Crystal; Case; Theory; Remark; Result
inward hopping of S at the Si termination of CoSi2(111); 2.0 S atoms/nm², from its most stable site on the surface to that up to 2.58 Å deep; RPBE + harmonic transition-state theory on rescaled rev-vdW-DF2 geometries and vibrations; "not checked against measurements; the thin clean slab is slightly more stable with its upper planes slid; a lower route may have been missed; the saddle leads to a state with a displaced host atom"; "log₁₀(k/s⁻¹) at 200 °C -35.7; log₁₀(k/s⁻¹) at 300 °C -27.3; log₁₀(k/s⁻¹) at 400 °C -21.5"
amorphous In-Ga-Zn oxide (In:Ga:Zn = 4:1:1); "In atom (neighbours O at 2.11, 2.12, 2.14, 2.19, 2.24 and 2.38 Å; nearest metal In at 3.13 Å; 4.39 Å from the defect) at an O vacancy with one H 2.0 Å away (charge 0; as H on metal; the missing O was bonded to 3 In and 1 Zn; the metals nearest to the vacant site are In at 1.9 Å, Ga at 1.9 Å, In at 2.5 Å, In at 3.0 Å and Zn at 3.0 Å)"; LAK on r2SCAN geometries; "a learned potential made the glass; the structure isn't a minimum in HSE06; it may ionize in a larger cell; this form is never the stable one in HSE06"; "site-projected s spin magnetisation (PAW sphere) 0.001 electrons; atomic p spin population (PAW sphere) 0.000 electrons; d-orbital spin population in the atom's PAW sphere 0.000 electrons"